Simulation summary

Formula; Space group; Case; Theory; E_form at the VBM (q = 0) [eV]; E_form at the VBM (q = -1) [eV]
AgSe2Tm; P212121; Mg_Tm defect, under the most favorable growth conditions for the defect; r2SCAN with HSE06 band edges; 0.76; 0.79